Computed values

crystal, system, theory, remark, barrier for 10 Å migration out of its deepest site [eV]
single Al interstitial in densified amorphous SiO2, "charge +1, mean over cells", HSE06 on r2SCAN geometries, not checked against measurements; the glass is a bond-switching model, 2.57
an extra Ru atom in amorphous Zn2SiO4, "charge 0, mean over cells", r2SCAN, "not checked against measurements; a learned potential made the glass; charge or spin leaves the guest in some cells; an electronic state is unsure; may be too low, as a lower state was found", 2.75